Q: What does HSE give for a pair made of a Lu dopant on a Hf site and a C dopant on an O site in monoclinic HfO2 (charge 0, spin 1/2, on the O site with 3 Hf at a mean 2.08 Å, about C1 symmetry, nucleus: Hf with 6 O at 2.07 to 2.27 Å and 1 C at 2.22 Å, 2.22 Å from the atom with the most spin) (remark: the isotropic part lacks core polarization)?
A: The isotropic hyperfine coupling constant of ¹⁷⁷Hf is -20.0 MHz and the ¹⁷⁷Hf dipolar HFC A_dip (A∥ = A_iso + 2A_dip) is 1.25 MHz.